1. CsRb2YNb2O8 [P-3m1], (0001) surface: r2SCAN ionization energy 6.19 eV